| formula | symmetry | method | net magnetization [μB per atom] |
|---|---|---|---|
| zinc manganese nitride ZnMn₄N₅ | #87 | DFT-r2SCAN | 0.00 |